Simulation summary

With HSE06 on r2SCAN+rVV10 geometries, we obtain for Ti-alloyed polar Pca2₁ ZrO$_2$ with Ti on 6.25% of cation sites ((001) film, 0% biaxial strain, one Zr$_{30}$Ti$_2$O$_{64}$ SQS, lowest-barrier unconstrained switching path found, 32 f.u.) a theoretical E$_g$ (at the transition state) of 5.0 eV.
Calculations on wurtzite GaN with Ca on 25% of the cation sites and Ge on 25% of the cation sites (stress-free, one quasi-random Ga24Ca12Ge12N48 cell) with DFT-HSE06 (remark: this method missed its lab check) yield a theoretical E$_g$ (counting any defect levels) of 1.9 eV.